Calculated properties

When a magnesium–tantalum defect pair (Mg$_{\mathrm{Hf}}$–Ta$_{\mathrm{Hf}}$) in hafnium(IV) oxide in Pca2$_{1}$, no. 29 (charge 0, spin 1/2, about C1 symmetry, nucleus: Hf with 7 O at 2.02 to 2.26 Å, 2.24 Å from the atom with the most spin) is calculated with DD-PBE0 on HSE06 geometries (remark: this charge is never the stable one; the electron may be partly the host's own; the isotropic part lacks core polarization), the isotropic hyperfine coupling constant of ¹⁷⁷Hf is -15.2 MHz and the ¹⁷⁷Hf anisotropic hyperfine parameter b (A∥ = a + 2b) is 0.30 MHz.